First-principles data

[r2SCAN meta-GGA] Ag5AuO4 in C2/m: average distance from Ag to its 2 nearest neighbors = 2.038 angstrom, average distance from Au to its 2 nearest neighbors = 1.991 angstrom
[r2SCAN meta-GGA] Sc4Cu3AgO8 in Imm2: average distance from Ag to its 2 nearest neighbors = 2.036 angstrom
[GGA-PBEsol] KMgAgSe2 in P2/c: average distance from Ag to its 2 nearest neighbors = 2.449 angstrom
[r2SCAN meta-GGA] Cr2CuAgSbS6 in C2: average distance from Ag to its 2 nearest neighbors = 2.307 angstrom, average distance from Cu to its 2 nearest neighbors = 2.156 angstrom